Simulation summary

According to PBEsol, B2PAs [P3m1] (-2.4% biaxial strain in the (0001) plane) has a min. optical phonon freq. at Γ (imag. as negative) of 170.7 cm-1, an average high-frequency dielectric constant of 9.503, a direction-averaged n(0) of 3.083 and a refractive index difference ne − no of 0.161.

According to MACE-MPA-0 (machine-learned potential), Cu5Hg2Al [I4/mmm] has a min. optical phonon freq. at Γ (imag. as negative) of -46.90 cm-1.

At the r2SCAN level, GaAlPSb [P3m1] shows a min. optical phonon freq. at Γ (imag. as negative) of 60.48 cm-1.

According to PBEsol, CoNi2Hg [P4/mmm] has a min. optical phonon freq. at Γ (imag. as negative) of 88.90 cm-1.

According to CHGNet 0.3.0 (machine-learned potential), GeSi7 [I-42m] has a min. optical phonon freq. at Γ (imag. as negative) of 144.2 cm-1.

According to HSE06, TiPt2Al [P4/mmm] has a min. optical phonon freq. at Γ (imag. as negative) of 79.78 cm-1.

According to MACE-MPA-0 (machine-learned potential), Ta3Rh3Cu4 [P3m1] has a min. optical phonon freq. at Γ (imag. as negative) of 24.77 cm-1.

According to MACE-MPA-0 (machine-learned potential), Hf3PdSi3 [C2/m] has a min. optical phonon freq. at Γ (imag. as negative) of 65.34 cm-1.

According to BEEF-vdW, PtAl4Ge [P4/mmm] has a min. optical phonon freq. at Γ (imag. as negative) of 97.65 cm-1.

At the PBEsol level, AgF2H [R-3m] shows a min. optical phonon freq. at Γ (imag. as negative) of 108.1 cm-1, an average high-frequency dielectric constant of 2.477 and a direction-averaged n(0) of 1.574.

According to SevenNet-l3i5 (machine-learned potential), HfAu2 [I4/mmm] (at 9 GPa) has a min. optical phonon freq. at Γ (imag. as negative) of 96.48 cm-1.

At the PET-MAD-S 1.6+D3(BJ) (machine-learned potential) level, PS3F [Pc] shows a min. optical phonon freq. at Γ (imag. as negative) of 22.43 cm-1.